Computed values

We ran r²SCAN on an arsenic dopant on an oxygen site (As_O) in orthorhombic PZO (on the 4e site with 2 Zr + 2 Pb neighbours at a mean 2.33 Å) (remark: this charge state isn't settled) and found that its Bader charge of the As atom (defect charge +7) is 2.22 e, its Bader charge of the As atom (defect charge +5) is 1.37 e, its Bader charge of the As atom (defect charge +4) is 1.09 e and its Bader charge of the As atom (defect charge -1) is -1.20 e.